Computed values

* Ba₂Ag₃ZnAl₄ intermetallic (space group P4̄m2, #115), neutral aluminum vacancy (site 1 of 3), supercell of 30 atoms: BEEF-vdW average DOS within approximately ±0.4 eV of the Fermi level 0.609 states/eV per atom